1. CuAgZr4 in C2/m, No. 12, +2.25% uniaxial strain along [010]: PBEsol theoretical band gap 0.00 eV
2. Ti2SnHfO8 in P2, No. 3: PBE theoretical band gap 3.07 eV